Simulation summary

| Compound | Symmetry | System | Method | Remark | Result |
|---|---|---|---|---|---|
| 4H-SiC | P63mc | Mg on Si's site next to vanadium (V, which isn't a vacancy) on Si's site, 4H polytype, charge -2, spin 1/2, on the quasi-cubic site of Si and the quasi-cubic site of Si, about C1 symmetry, nucleus: C with 2 Si at 1.81 to 1.82 Å, 1 V at 1.85 Å and 1 Mg at 2.11 Å, 1.85 Å from the atom with the most spin | PBEsol on HSE06 geometries | - | isotropic ¹³C hyperfine coupling a -19.1 MHz; axial ¹³C hyperfine coupling b (A∥ = a + 2b) -3.67 MHz; net spin on the atom (in its Voronoi cell) -0.031 electrons |
| cubic diamond (C) | - | Cd_{C} defect, charge 0, spin 1, about C3v symmetry, nucleus: C with 4 C at 1.52 to 1.54 Å, 3.68 Å from the atom with the most spin, mean of 6 alike | r²SCAN on HSE06 geometries | in a test radical the isotropic part was over 25% off the all-electron value | isotropic ¹³C hyperfine coupling a 3.83 MHz; axial ¹³C hyperfine coupling b (A∥ = a + 2b) 0.82 MHz |